Q: What does r2SCAN+rVV10//rev-vdW-DF2 give for cleavage of SiH3N(CH3)2* into SiH2N(CH3)2* + H* on a CoSi2(111) slab terminated by Si and pre-covered by 1.8 PF3 per nm² (A = 1.12 nm²) (remark: the same calculation in rev-vdW-DF2 missed its lab check on clean surfaces' barriers; the clean surface was searched harder than the layer; the clean surface's value is doubtful)?
A: The difference in gas-referenced transition-state energy between the covered and clean surfaces (covered − clean) is 0.25 eV.

Task: estimate the ωB97X-D3(BJ) result for the gas-phase oxidative-addition pathway from Ru(CO)4 + HBr to RuHBr(CO)4.
Answer: product Br-H distance for the bond that was broken 2.93 angstrom, MBO of the broken Br–H bond in the product 0.00, d(Ru–Br) of the new bond in the product 2.53 angstrom, Mayer bond order (MBO) of the newly formed Ru–Br bond in the product 0.79, d(Ru–H) of the new bond in the product 1.61 angstrom and Mayer bond order (MBO) of the newly formed Ru–H bond in the product 0.84